First-principles data

DFT-HSE06 predicts that W_Hf-Sr_Hf in m-hafnia (q = -1, S = 1/2, approximately C1 symmetry) has a net spin magnetization summed over all Hf sites of 0.03 electrons, a net spin magnetization summed over all O sites of 0.23 electrons, a net spin magnetization summed over all Sr sites of 0.00 electrons and a net spin magnetization summed over all W sites of 0.74 electrons.